Formula; Space group; Case; Theory; Remark; Result
1T-titanium(IV) selenide; No. 164; two-dimensional structure, 1 ML; r2SCAN+D3(BJ); -; "mean distance to the nearest neighbour 2.550 Å; height between the outermost atoms 3.053 Å; lattice constant a 3.539 Å"
GaAlSbAs; Cm; -; PW91; -; hole mass (harmonic mean over directions) 0.087 m_e
HfTaC2; No. 166; (11-20)-oriented surface, 7.9 Å thick film; DFT-LDA; -; surface energy 3.9 J/m2
Hg2SSe; No. 115; neutral Hg-on-S antisite defect (HgS), 32-atom cell, μi = μi(pure element); GGA-PBEsol; -; formation energy 1.8 eV
MnPdTe2; No. 164; (10-10)-oriented surface, 14.3 Å thick film; DFT-LDA; doubtful: it includes the strain energy of another functional's geometry; surface energy 0.7 J/m2
PbSiCS; No. 160; two-dimensional structure, 1 ML; PBE+D3(BJ); doubtful; ionization energy 4.5 eV
MoGeSi; Cmmm; (010) surface, 4.0 Å film; GGA-PBE; -; density of states within about 0.2 eV of the Fermi level 1.309 states/eV per atom
BiSbS3; P-1; -; DFT-LDA; -; "calculated widest gap near the Fermi level 0.401 eV; calculated gap between filled and empty levels 0.401 eV"
Al3Sc4N7; No. 12; -; PET-OMAD-S (machine-learned potential); -; formation energy -1.7 eV/atom
Zr; Fm-3m; (001) surface, 11.3 Å film; r2SCAN meta-GGA; -; density of states within about 0.2 eV of the Fermi level 1.708 states/eV per atom
Ga4Sb3As; P-43m; -; SCAN; doubtful: it includes the strain energy of another functional's geometry; energy of mixing from GaSb and GaAs in the F-43m structure 22.66 meV/atom
Li4OI2; -; neutral I vacancy (VI) in a sheet, supercell of 28 atoms; GGA-PBEsol; doubtful; ionization energy 2.8 eV
ilmenite-type ZnSnO3; R-3; (0001) surface, 19.1 Å film; WC; doubtful: it includes the strain energy of another functional's geometry; surface energy 0.6 J/m2
BiSbSe2Te; No. 160; -; DFT-LDA; -; hole mass (harmonic mean over directions) 0.295 m_e
ferroelectric lithium metaniobate; No. 161; (11-20)-oriented surface, 10.1 Å thick film; DFT-LDA; -; "mean distance to the nearest neighbour 1.868 Å; distance between the film's outermost nuclei 9.457 Å; shortest distance between two atoms 1.761 Å"
vanadium(IV) oxide(R); -; (100)-oriented surface, 4.5 Å thick film; r2SCAN meta-GGA; doubtful: it includes the strain energy of another functional's geometry; surface energy 1.0 J/m2